formula; symmetry; functional; remark; result
Sc₃Zr₂In₄; C2/m, monoclinic; r²SCAN; metallic, and in good metals electrons carry most of the heat; "bulk over shear modulus 2.39; longitudinal sound speed 4.45 km/s; transverse sound speed 2.31 km/s; mean sound speed 2.58 km/s; Debye temperature 272 K; minimum lattice thermal conductivity 0.63 W/(m K)"
Cs₂GaTiS₄; Fddd, orthorhombic; r2SCAN+rVV10; -; "energy above hull 100 meV/atom; cohesive energy 4.11 eV/atom; density 3.42 g/cm³"
K₃Ce₂ErS₆; C2/m, monoclinic; HSE06; 4f levels left out; calculated least direct gap 2.97 eV
YAlH₆; R-3m, rhombohedral; r2SCAN shifted to the HSE06 gap; -; "onset of direct absorption at 1 per μm 3.77 eV; calculated onset above band gap 0.70 eV; onset of direct absorption at 10 per μm 4.11 eV; direct absorption at 589 nm 0.00 per μm; efficiency of an ideal solar cell 0.5 μm thick by direct absorption 0.3 %"
RbZnPO4; P21; r²SCAN; -; mean electron effective mass 0.49 m_e
Li₂AgLaCl₆; R3, rhombohedral; r2SCAN + SOC; -; "valence spin splitting 33 meV; conduction spin splitting 4 meV"
silver lanthanum molybdate (LaAgMo₂O₈); I-4, tetragonal; r2SCAN + SOC; -; "valence spin splitting 88 meV; valence spin splitting coefficient α 0.25 eV Å; conduction spin splitting 0.00 meV"
HfMn4Al; F-43m; r²SCAN; -; "interband ε2 (3 eV) 15; interband ε2 (5 eV) 9.2"